Simulation summary

DFT (r2SCAN) gives cubic Cu2MoO4 (Fd-3m) a Frohlich constant for electrons of 0.608, a stabilisation energy of the electron polaron of 20 meV, an electron effective mass including polaronic renormalisation of 1.7 m_0 and a mean longitudinal optical phonon energy of 33 meV.